DFT results

Cd₄Co (I4/m) by HSEsol -> D(E) averaged from about 0.2 eV below to about 0.2 eV above E_F 0.245 states/eV per atom
YSc2Ga3N6 (P-3m1) by r2SCAN+rVV10 -> direction-averaged hole mass m_h (harmonic mean) 0.555 m_0